Calculations on hexagonal SnSe₂ (P6₃/mmc, no. 194) with DFT-HSE06 (remark: doubtful: it includes the strain energy of another functional's geometry) yield an E − E(I4/mcm) of 116.7 meV atom⁻¹. Calculations on tetragonal HfTiC (P4/nmm, no. 129) with DFT-HSE06 (remark: doubtful: it includes the strain energy of another functional's geometry) yield a ΔH_f of -0.4 eV atom⁻¹. Calculations on Hf5Ga2C3 (R-3m) with DFT-PBEsol yield a volume of 15 Å³/atom. Calculations on Sr2HfBiO6 (P21/c) with DFT-r2SCAN yield a density of states within about 0.4 eV of the Fermi energy of 0.212 states/eV per atom. Calculations on tetragonal RbGeTe₂ (I4/mcm, no. 140) with DFT-r2SCAN yield a density of states within about 0.2 eV of the Fermi energy of 0.290 states/eV per atom. Calculations on rhombohedral Zr₅Si₄ (R-3m, no. 166) with DFT-PBEsol yield a volume of 20 Å³/atom. Calculations on matlockite-type CaFCl (under biaxial strain of +1.2% in the (001) plane) with evGW@r²SCAN yield a theoretical VBM–CBM gap of 10.2 eV. With DFT-HSE06, we obtain for rhombohedral LuAlH₆ (R-3m, no. 166) a lattice parameter a of 6.159 angstrom, a unit-cell parameter c of 5.898 angstrom, a ρ_calc of 5.347 g/cm3, a nearest-neighbor distance averaged over all atoms of 1.773 angstrom, a shortest center-to-vertex distance in the Lu coordination polyhedron of 2.245 angstrom and a longest Lu–neighbour distance in the first coordination sphere of 2.278 angstrom. Calculations on monoclinic ordered Cu₂Zn₀.₅Hg₀.₅SnSe₃Te (Cm, no. 8) (uniaxial [010] strain of -3%) with DFT-PBEsol yield a total energy per atom referenced to zero strain of 4.005 meV atom⁻¹ and a stress along the uniaxial loading direction (positive for tension) of -1.710 GPa. Calculations on monoclinic Rb₂Ga₂As₂O (C2/m, no. 12) (fixed Rb₂In₂As₂O cell) with DFT-HSE06 yield a theoretical VBM–CBM gap of 0.9 eV. Calculations on monoclinic C₁₄H₁₈Cu₂Cl₄N₂ (C2/m, no. 12) (fixed C₁₄H₁₈Au₂Cl₄N₂ cell) with HSE06+D3 yield a theoretical VBM–CBM gap of 1.5 eV. Calculations on tetragonal Cu₂CrGeSe₄ (I-42m, no. 121) (under biaxial strain of -1.5% in the (001) plane) with PBEsol+DMFT yield a maximum dynamically screened moment of a d shell in the paramagnetic state of 4.238 μ_B and a maximum instantaneous local moment of a d shell of 4.339 μ_B. With DFT (LDA), we obtain for monoclinic Pb₂MnWO₆ (C2/m, no. 12) (parallel (FM) spin order) a max. atomic spin moment m_s of 4.030 μ_B. With DFT-PBEsol, we obtain for Li2Y2SiS6 (Cc) (remark: doubtful) a direction-averaged hole mass m_h (harmonic mean) of 2.503 m0. Calculations on tetragonal LiNbCoAl (P4/nmm, no. 129) with DFT-PBEsol yield a volume of 13 Å³/atom. Calculations on tetragonal La₂NiSnO₆ (P4/mmm, no. 123) (under 6 GPa) with AM05 yield a magnetization M of 0.0 μB per atom. Calculations on ZrMo2Se4Te2 (Cm) (+3% biaxial strain in the (010) plane) with r²SCAN+rVV10 yield a density of states within about 0.2 eV of the Fermi energy of 0.413 states/eV per atom, a total energy per atom referenced to zero strain of 9.484 meV atom⁻¹ and a half-trace of the in-plane stress tensor (compression negative) of 2.185 GPa. With DFT-r2SCAN, we obtain for rhombohedral Cr₃S₄ (R-3, no. 148) (under 4 GPa) a theoretical VBM–CBM gap of 0.0 eV. Calculations on orthorhombic Ir₃Co₄ (Imm2, no. 44) with SevenNet-0 (machine-learned potential) (remark: not the ground state) yield a G_Hill of 62.12 GPa, a Young's modulus (Voigt–Reuss–Hill average) of 172.2 GPa, a polycrystalline Poisson's ratio ν (Hill average) of 0.387, a polycrystalline longitudinal sound velocity of 4.694 km s⁻¹, a S-wave velocity of the polycrystalline material of 2.019 km s⁻¹ and a Debye temperature derived from elastic moduli of 291.5 K. Calculations on Na2MnSiSe4 (P-4) (-0.5% biaxial strain in the (100) plane) with DFT-HSE06 yield a theoretical direct gap E_g,dir of 2.875 eV and a max. atomic spin moment m_s of 4.419 μ_B. Calculations on trigonal BaFeS₂O₈ (P-3m1, no. 164) (uniaxial [0001] strain of +1.5%) with PBEsol+DMFT yield a maximum dynamically screened moment of a d shell in the paramagnetic state of 3.872 μ_B and a maximum instantaneous local moment of a d shell of 3.889 μ_B. With DFT-r2SCAN, we obtain for monoclinic NiAuSn₂ (P2₁/m, no. 11) a volume of 19 Å³/atom. Calculations on Rb2KNaCu2Sb2 (Pm) with DFT-PBEsol (remark: doubtful: it relaxed to a cell whose proportions differ from the given one's by over 8%) yield a volume of 32 Å³/atom. With MVS, we obtain for triclinic C₁₀H₁₄O₄Pt (P-1, no. 2) (under 6 GPa) an electron effective mass m* of 1.77 m0.